Calculated properties

formula; symmetry; theory; result
ScFe22B6; Fm-3m; r2SCAN; "nearest-neighbour Fe–B distance 2.14 Å; shortest Fe–Fe distance 2.28 Å; nearest-neighbour Sc–Fe distance 2.65 Å"
Na3Cr3VO8; C2; r2SCAN+U; "nearest-neighbour V–O distance 1.93 Å; nearest-neighbour Cr–O distance 2.00 Å; nearest-neighbour Na–O distance 2.35 Å"
NaTlIn2Cl4; P2/m; r2SCAN+rVV10; "nearest-neighbour Na–Cl distance 2.87 Å; nearest-neighbour In–Cl distance 3.08 Å; nearest-neighbour Tl–Cl distance 3.10 Å"
YbTaRu2; P4/mmm; r2SCAN; "nearest-neighbour Ta–Ru distance 2.70 Å; nearest-neighbour Yb–Ru distance 2.95 Å"